With DFT-HSE06, we obtain for lead on the gallium site (site 1 of 2) in In3GaAs4 (space group Cm) (1/6 substitution) a computed energy gap between occupied and unoccupied states of 0.000 eV.
With DFT (LDA), we obtain for a neutral calcium vacancy in Ca2ZrPd9 (space group P4/mmm) (24-atom host supercell) a density of states N(E) averaged over approximately EF ± 0.4 eV of 0.819 states/eV per atom.
Calculations on CuSnZnMnSe4 (space group C2) with DFT (LDA) yield a density of states N(E) averaged over approximately EF ± 0.4 eV of 0.238 states/eV per atom, a spin polarization ratio near the Fermi energy of -0.80 % and a maximum local spin moment of 4.378 μ_B.
With SOGGA, we obtain for a neutral Zn-on-Au antisite in Zr2AuZn (space group P4/mmm) (32-atom cell, from the pure elements) (remark: doubtful: it includes the strain energy of another functional's geometry) a formation energy of 0.53 eV.
With DFT-HSE06, we obtain for the (100) surface of BaSr2Pd2 (space group Cmc21) (4.5 Å film) a density of states N(E) averaged over approximately EF ± 0.2 eV of 0.605 states/eV per atom.
With PET-OMat-S (machine-learned potential), we obtain for CsTl2NbTeSe3 (space group Cm) a formation energy from the elements of -0.73 eV per atom.
With PET-MAD-S 1.6 (machine-learned potential), we obtain for B4PAs2Sb (space group R3m) a lowest zone-center optical phonon frequency (negative if imaginary) of 89.11 cm^-1.
Calculations on a neutral O vacancy (next to 3 Ga and 1 Mg) in MgZnGa4O8 (space group R3m) (28-atom cell) with DFT-HSE06 yield a computed largest gap near EF of 2.613 eV and a computed energy gap between occupied and unoccupied states of 2.613 eV. In experiments on undoped Zn0.5Mg0.5Ga2O4 (alloy, spinel, Fd-3m), the optical gap is 4.75 eV (single crystal, 298 K, direct, from α² extrapolation, optical absorption).
With SCAN+rVV10, we obtain for magnesium on the bismuth site in SrBi2O6 (space group P-31m) (1/6 substitution) a total magnetization of the cell of 3 μ_B and a maximum local spin moment of 0.422 μ_B.
Calculations on TiTaMo6 (space group P4/mmm) with DFT-PBEsol yield a cell volume per atom of 15.5 A^3/atom.
With MACE-MPA-0 (machine-learned potential), we obtain for C substituting for N (site 2 of 2) in Hf5N4 (space group R-3m) (1 in 16) a substitution energy E_sub of 1.07 eV.
Calculations on Mo (space group Im-3m) with MGGAC yield a density of states N(E) averaged over approximately EF ± 0.4 eV of 0.637 states/eV per atom.
With DFT-PBEsol, we obtain for a neutral Rh vacancy (next to 3 Ga and 6 Pu) in PuRhGa (space group P31m) (27-atom cell, from the pure elements) (remark: not the ground state) a formation energy of 1.85 eV.
With DFT (LDA), we obtain for VAu3 (space group P63/mmc) (remark: not the ground state) a computed Eg of 0.00 eV.
Calculations on scandium on the niobium site in A15 Nb3Ge (dopant: Sc, 16.7%) with DFT-r2SCAN yield an average of the 14 shortest interatomic distances from the doping site of 3.026 Å and a change in cell volume per atom of 2.812 %.
Calculations on the (110) surface of Fr2KAlCl6 (space group Fm-3m) (7.5 Å film) with DFT-PBEsol yield an E_surf of 0.19 J m-2.
With HSE06+D3(BJ), we obtain for yttrium on the scandium site (site 2 of 2) in Sc2BiSbTe6 (space group P1) (1/6 substitution) (remark: doubtful: it includes the strain energy of another functional's geometry) a substitution energy E_sub of -0.46 eV.
With r2SCAN+rVV10, we obtain for magnesium on the cobalt site in Co2ZrSi2 (space group I4/mmm) (1/10 substitution) a substitution energy E_sub of 2.28 eV.
Calculations on the (0001) facet of La3Co3Bi (space group P6_3/m) (8.5 Å thick film) with DFT-HSE06 yield a computed Eg of 0.00 eV.
Calculations on the (110) facet of Fr3FeF6 (space group Fm-3m) (10.1 Å thick film) with DFT-HSE06 yield an E_surf of 0.23 J m-2.
Calculations on Hf4ZrS2Se8 (space group P3m1) with rVV10 yield a computed largest gap near EF of 0.330 eV and a computed energy gap between occupied and unoccupied states of 0.330 eV.
With DFT-PBEsol, we obtain for ε-FeSi (space group P2_13) an a-axis lattice constant of 4.423 Å. When it is measured, a = 4.49 Å (cubic).
With vdW-DF-cx, we obtain for V2W2B3C (space group Cm) a computed Eg of 0.00 eV.
With DFT-r2SCAN, we obtain for the (001) facet of Ta2Mn (space group I4/mmm) (14.5 Å thick film) an avg. NN distance rNN of 2.631 Å, a slab thickness between the outermost nuclei of 12.63 Å and a min. internuclear distance of 2.595 Å.
With PET-MAD-S 1.6 (machine-learned potential), we obtain for indium on the gallium site in Mg3Ru3Ga2B (space group P31m) (1/6 substitution) a substitution energy E_sub of 0.95 eV.
With DFT-r2SCAN, we obtain for copper on the germanium site in Cu3Au-type Mn3Ge (1/8 substitution) an a-axis lattice constant of 3.794 Å, an average of the 12 shortest interatomic distances from the doping site of 2.677 Å and a change in cell volume per atom of 0.985 %.
With r2SCAN+rVV10, we obtain for gold on the thallium site (site 1 of 2) in KTl (space group P6_3/mmc) (1/16 substitution) (remark: doubtful) a total magnetization of the cell of 2 μ_B.
With PET-OMAD-S (machine-learned potential), we obtain for Ba4Mg4Pb3Ge (space group I4mm) a cell volume per atom of 31.8 A^3/atom.
Calculations on the (100) facet of MgLaCu2Al (space group I-4m2) (6.2 Å thick film) with HSEsol (remark: doubtful: it includes the strain energy of another functional's geometry) yield an E_surf of 1.18 J m-2.
With HSE06+D3(BJ), we obtain for a 2D sheet of MnTa2S6 (space group C2/m) (thickness of 2 layers) a computed Eg of 0.00 eV.
With DFT-HSE06, we obtain for BaAu5 (space group P6/mmm) a computed Eg of 0.00 eV. Experiment gives it a band gap of 0 eV (a metal, no gap).
Calculations on gallium on the zinc site in Y4PtZn2Al (space group R-3m) (1/8 substitution) with GAM yield a density of states N(E) averaged over approximately EF ± 0.4 eV of 0.660 states/eV per atom.